{"compound": "IGZO (InGaZnO4)", "space_group": "P2/m", "system": "interstitial N (N_i), ordered cation arrangement, net magnetization 2 μB (q = +1), 1 μB (q = 0), local-minimum rather than ground-state structure for q = +1", "method": "HSE06 + one-dimensional multiphonon theory", "remark": "one charge is never the lowest (negative U); other routes probably dominate; such values missed their lab check badly, and real capture can be far faster", "direct multiphonon capture cross-section at 300 K (electron capture at charge +1) [cm²]": 5.5e-15, "direct multiphonon capture cross-section at 150 K (electron capture at charge +1) [cm²]": 1.2e-14, "direct multiphonon capture cross-section at 450 K (electron capture at charge +1) [cm²]": 3.4e-15, "direct multiphonon capture coefficient at 300 K (electron capture at charge +1) [cm³/s]": 1.3e-07, "activation energy of the capture cross-section near 300 K (electron capture at charge +1) [eV]": -0.03, "direct multiphonon capture cross-section at 300 K (hole capture at charge 0) [cm²]": 8.6e-19}
{"compound": "monoclinic hafnium oxide", "space_group": "P21/c", "system": "interstitial H complexed with interstitial H (H_i–H_i), total magnetization (μB): 0 for q = 0, 1 for q = -1", "method": "r²SCAN + one-dimensional multiphonon theory with HSE06 coupling", "remark": "one charge is never the lowest (negative U); one vibration describes it poorly; one charge would lose its carrier to a band; such values missed their lab check badly, and real capture can be far faster", "direct multiphonon capture cross-section at 300 K (electron capture at charge 0) [cm²]": 7e-24}